Simulation summary

Task: estimate the GGA-PBEsol result for Sn2Zn3Se3Te2 [R-3m].
Answer: ΔHf -0.32 eV atom⁻¹